First-principles data

Mo₅Si₃ (space group I4/mcm, tetragonal), W₅Si₃-type, uniaxial tension along [110], other stress components relaxed
functional: r²SCAN
bond distance r_Mo–Si (bond with the largest elongation, ε_tensile = 0%): 2.528 Å
bond distance r_Mo–Si (bond with the largest elongation, ε_tensile = 1%): 2.545 Å
bond distance r_Mo–Si (bond with the largest elongation, ε_tensile = 2.5%): 2.571 Å
bond distance r_Mo–Si (bond with the largest elongation, ε_tensile = 5%): 2.617 Å
bond distance r_Mo–Si (bond with the largest elongation, ε_tensile = 7.5%): 2.661 Å
bond distance r_Mo–Si (bond with the largest elongation, ε_tensile = 10%): 2.706 Å

amorphous In-Zn-O with In:Zn = 1:1, In atom (bonded to 6 O; 3.84 Å from the defect) at an O vacancy with one H 2.0 Å away (charge -1; as H on metal; the missing O was bonded to 3 In and 1 Zn; the metals nearest to the vacant site are Zn at 1.5 Å, In at 2.0 Å, In at 2.3 Å, In at 2.8 Å and In at 3.0 Å)
functional: LAK on r²SCAN geometries
remark: such values missed their lab check, which had only other elements; a learned potential made the glass; it may ionize in a larger cell; metals trap two of the electrons, and in HSE06 such forms are almost never as stable as charge +1
¹¹⁵In quadrupolar coupling constant C_Q: 239 MHz

monoclinic HfO₂ (space group P2₁/c, monoclinic), Hg substituting for Hf, charge -3, spin 1/2, about C1 symmetry, nucleus: O with 3 Hf at 2.06 to 2.12 Å, 2.39 Å from the atom with the most spin
functional: DD-PBE0 on HSE06 geometries
remark: this charge is never the stable one
a_iso(¹⁷O): -98.9 MHz
¹⁷O anisotropic HFCC A_aniso (A∥ = A_iso + 2A_aniso): -7.45 MHz
nuclear quadrupole coupling constant of ¹⁷O: 0.50 MHz
site spin magnetisation (Voronoi-cell integration): 0.075 electrons

HfO₂/SiO₂ (IL)/Si(110), O vacancy (charge +2; 0.9 Å into the amorphous HfO2 from the SiO2/HfO2 interface nearest the channel's upper face; nearest its centre are Hf at 2.1 Å, O at 2.1 Å and O at 2.1 Å) in a stack
functional: PBEsol on HSE06 geometries
remark: atoms' shifts narrowly missed their lab check; one small model of the interface; includes a wider rearrangement of the stack
defect-induced O 1s BE shift in the initial-state approximation (one atom, 2.7 Å from the defect center): 0.85 eV
defect-induced Hf 4f BE shift in the initial-state approximation (one atom, 2.8 Å from the defect center): 0.23 eV
initial-state O 1s core-electron binding energy shift (ΔCEBE) induced by the defect on one atom lying 3.0 Å from its centre, the lower in value of 2 classes at that radius: 0.12 eV
defect-induced O 1s XPS binding energy shift in the initial-state approximation for the one atom of the higher-valued of 2 types located 3.0 Å from the center of the defect: 0.69 eV
defect-induced Hf 4f BE shift in the initial-state approximation (one atom, 3.3 Å from the defect center): 0.08 eV
defect-induced O 1s BE shift in the initial-state approximation (one atom, 3.4 Å from the defect center): 0.10 eV

interstitial P in amorphous Ru₈₀P₂₀, starting positions at the largest voids, after relaxation, mean over sites
functional: r²SCAN
remark: not checked against measurements; a learned potential made the glass; some hops don't start from their lowest state; other atoms move most in some hops
saddle-point solution energy of the lowest-barrier hop vs. bulk P: 0.13 eV

NO on Ru(0001) with 5.9 preadsorbed CH₃ per nm², surface cell area 1.02 nm²
functional: rev-vdW-DF2
shortest N-Ru distance (adsorbate N, surface Ru): 2.02 Å
d_N–O of the adsorbed species: 1.25 Å

AlInP₂ (space group P4̄m2, tetragonal), Sb substituting for In
functional: r²SCAN with HSE06 band edges
ZPL energy for hole capture by the 0 charge state: 1.34 eV
lattice relaxation energy for hole capture by the 0 charge state: 0.23 eV
average phonon energy for hole capture in charge state 0: 36 meV
lower limit of the Huang-Rhys parameter for hole capture at q = 0: 6.3
classical activation energy for non-radiative capture of a hole by the defect with charge 0: 1.36 eV
FWHM at 300 K of the luminescence from hole capture by a centre of charge 0: 0.27 eV

clean GaAs(111)B-2×2, reaction P2(g) → P2* (adsorption of a growth species), 1.66 nm² cell
functional: r²SCAN+rVV10
remark: not checked against measurements; a bond of the slab itself opens
ΔE_ads (negative when energetically favorable): -0.94 eV